Computed values

## plasma-free ALD of Ru on Ru(0001) with cyclopentadienyl(ethyl)ruthenium dicarbonyl pulsed first, O2 second and H2 third, doses: 10 Pa for 2 s then 100 Pa for 10 s then 100 Pa for 10 s, with 5 s purges
a mean-field microkinetic model on RPBE//rev-vdW-DF2 (worse than guessing on published processes) results
remark: this model missed its lab check; the model has no sink for the precursor's carbon, so any that stays limits growth; etching; that may be false, as this functional puts deposition too far uphill; etching may be this functional's error
net growth per cycle of ruthenium at a deposition temperature of 400 °C: -0.81 atoms/nm²

## thermal ALD of RuSi on Ru/Si-terminated CsCl-type RuSi(110) from RuCp2, then SiH2I2, doses: 10 Pa for 2 s then 100 Pa for 10 s, with 5 s purges
a mean-field microkinetic model on rev-vdW-DF2 (worse than guessing on published processes) results
remark: this model missed its lab check; growth from the precursor alone may be false; the model has no sink for the precursor's carbon, so any that stays limits growth; some by-products' volatility is assumed; no growth of RuSi, with solid C favoured; that may be false, as this functional puts deposition too far uphill; not yet steady
net growth per cycle of ruthenium at a deposition temperature of 300 °C: 0.0070 atoms/nm²
net growth per cycle of silicon at a deposition temperature of 300 °C: 0.011 atoms/nm²